DFT results

TiCoAl [I4mm] by WC -> DOS near E$_F$ (about ±0.2 eV) 0.961 states/eV per atom, avg. Fermi velocity v$_F$ 2.229 10⁵ m/s
BiSbTe$_3$ [C2/m] by MACE-MPA-0+D3(BJ) (machine-learned potential) -> formation energy from the elements -0.19 eV/atom
YCdInO$_4$ [R3m] by rev-vdW-DF2 -> volume 15.4 Å³/atom
Ti2Ag [I4/mmm], -1.5% uniaxial strain along [001], other dimensions held by LDA -> DOS near E$_F$ (about ±0.2 eV) 0.683 states/eV per atom, avg. Fermi velocity v$_F$ 3.302 10⁵ m/s
V$_2$CrW$_3$Pt$_6$ [C2/m] by HSE06 (remark: not the ground state; doubtful) -> formation energy from the elements -0.40 eV/atom
Ag$_2$ZnSiO$_4$ [Pc], uniaxially strained by +1% along [001], zero transverse strain by PET-MAD-S 1.6 (machine-learned potential) (remark: without LO-TO splitting) -> highest optical phonon frequency at Γ 900 cm⁻¹
MgCdZnO3 [Cm] by r2SCAN -> average electron effective mass 0.23 mₑ
M'-YTaO4 [P2/c] by PBEsol -> wavenumber of the lowest-lying optical phonon at the Brillouin zone centre (negative if imaginary) 118.7 cm⁻¹, one-third of the trace of the high-frequency dielectric tensor 4.694, static refractive index n(0) averaged over directions 2.167
Fr$_2$MgTe$_2$ [Ibam] by PBEsol -> ε(0) 8.6
ScZrAg$_4$Ga$_2$ [P-6m2] by r2SCAN -> volume 18.8 Å³/atom
SnGe3SeTe3 [Pm], -0.5% biaxial strain in the (001) plane by r2SCAN+rVV10 -> wavenumber of the lowest-lying optical phonon at the Brillouin zone centre (negative if imaginary) 24.60 cm⁻¹
Sc$_3$Hf$_2$AlRh$_6$ [Immm] by BLYP (remark: doubtful: it includes the strain energy of another functional's geometry) -> formation energy from the elements -1.00 eV/atom